[r2SCAN+rVV10] Ac7BaSb5Te2Se (Pmmm, #47): crystallographic density D_x = 7.29 g cm⁻³, energy relative to competing phases = 18 meV per atom, cohesion energy = 4.88 eV/atom, DOS at E_F = 0.27 per eV per atom
[DFT (r2SCAN)] InPdSe2 (R-3m, #166): formation energy = -0.42 eV/atom
[r2SCAN+U] Ba4Mn4P8NO27 (P1, #1) (remark: the magnetic order is undecided): largest atomic magnetic moment = 4.18 μB, magnetic polarization J = 0.18 T, energy change from FM to the most stable non-FM ordering = -1.6 meV per magnetic atom
[DFT (r2SCAN)] AgBaO2 (Pnma, #62): G-modulus = 34 GPa, Young's modulus E = 88 GPa
[the study of doping limits (r2SCAN, against HSE06's band edges)] 2-MnP4: n-type dopability limit below the conduction-band minimum (CBM) = -0.48 eV, p-type doping limit relative to the valence band maximum = -0.88 eV, lower of the two doping limits, each measured into the gap from its band edge = -0.88 eV
[DFT (r2SCAN)] HfAlLaBaO6 (F-43m, #216): crystallographic density D_x = 7.60 g cm⁻³, energy relative to competing phases = 101 meV per atom, cohesion energy = 6.84 eV/atom
[learned potential, on a structure that it relaxed and DFT didn't] RhZn2O4 (Imma, #74), (101) facet, slab: large: OH adsorption energy from a machine learning potential (structure relaxed with that potential, not DFT) = 0.32 eV, OOH adsorption energy from a machine learning potential (structure relaxed with that potential, not DFT) = 3.66 eV, ΔΔE_ads(OH − OOH) (relaxed and evaluated with the same ML potential, not DFT-relaxed) = -3.35 eV
[r2SCAN+U] Sm2MnRhO6 (P-1) (remark: 4f moments left out): net magnetic moment μ = 0.00 Bohr magnetons per atom
[DFT (r2SCAN)] Ni16Co13 (I-43m, #217): minimum anti-site pair energy = -0.04 eV
[r2SCAN+rVV10] Zr4CsN5 (R-3m, #166): volume = 14.1 A^3/atom
[DFT (r2SCAN)] SnTaRu2 (I4/mmm, #139), (213) facet: vacuum work function = 4.05 eV
[r2SCAN+rVV10] Sr4BaO5 (C2/m, #12), (31-2) facet: semilocal EA = 0.54 eV, semilocal ionisation potential IP = E_vac − E_V = 3.88 eV